First-principles data

IrPtSi (1 1 0) (space group F-43m, #216), film thickness 8.0 Å by r2SCAN+D3(BJ)-ATM -> WF 5.13 eV